First-principles data

According to PBE+D3(BJ), MoTaS2Se2 (#156) has a volumetric mass density of 7.162 g cm⁻³, a ⟨d_NN⟩ of 2.477 angstrom, a unit-cell edge length a of 3.290 angstrom, a unit-cell edge length c of 12.34 angstrom and an average Ta-site bond length (6 nearest neighbors) of 2.516 angstrom. According to DFT-PBEsol, VIr2NbO8 (Imm2) has a volumetric mass density of 8.458 g cm⁻³, a ⟨d_NN⟩ of 1.916 angstrom, a unit-cell edge length a of 6.608 angstrom, a unit-cell edge length b of 6.737 angstrom, a unit-cell edge length c of 5.788 angstrom and an average V-site bond length (6 nearest neighbors) of 1.925 angstrom. At the DFT-PBEsol level, K2SeBr6 (Fm-3m) (-1% biaxial strain in the (001) plane) shows a volumetric mass density of 3.851 g cm⁻³, a ⟨d_NN⟩ of 2.798 angstrom, a minimum first-shell coordination distance d_min of Se of 2.561 angstrom, a longest Se–neighbour distance in the first coordination sphere of 2.567 angstrom and a strain component in the direction normal to (001) of 1.039 %. At the DFT-r2SCAN level, zinc blende AlP (#216) shows a volumetric mass density of 2.349 g cm⁻³, a ⟨d_NN⟩ of 2.370 angstrom, a unit-cell edge length a of 5.473 angstrom and an average P-site bond length (4 nearest neighbors) of 2.370 angstrom. In the lab, AlP (F-43m) shows a density of 2.4 g/cm³ (cubic, 300 K) and a = 5.46 Å (300 K). At the DFT-PBEsol level, GeTiO3 (#99) shows a volumetric mass density of 4.547 g cm⁻³, a ⟨d_NN⟩ of 1.901 angstrom, a unit-cell edge length a of 3.714 angstrom, a unit-cell edge length c of 4.460 angstrom and an average Ge-site bond length (8 nearest neighbors) of 2.497 angstrom. At the DFT-PBEsol level, NbCrP8 (C2) shows a volumetric mass density of 4.128 g cm⁻³, a ⟨d_NN⟩ of 2.235 angstrom, a unit-cell edge length a of 5.276 angstrom, a unit-cell edge length b of 11.04 angstrom, a unit-cell edge length c of 5.791 angstrom and a β angle of the conventional unit cell of 110.5 °. At the DFT-PBE level, W shows a volumetric mass density of 18.94 g cm⁻³, a ⟨d_NN⟩ of 2.756 angstrom, a unit-cell edge length a of 3.183 angstrom and an average W-site bond length (8 nearest neighbors) of 2.756 angstrom. In the lab, W (Im-3m) shows a density of 19.27 g/cm³ (bcc) and a = 3.16 Å (bcc, 298 K). At the rev-vdW-DF2 level, NbSi6C5Ge2 (#160) shows a volumetric mass density of 4.098 g cm⁻³, a ⟨d_NN⟩ of 2.054 angstrom, a unit-cell edge length a of 3.120 angstrom, a unit-cell edge length c of 67.29 angstrom and an average Nb-site bond length (4 nearest neighbors) of 2.082 angstrom.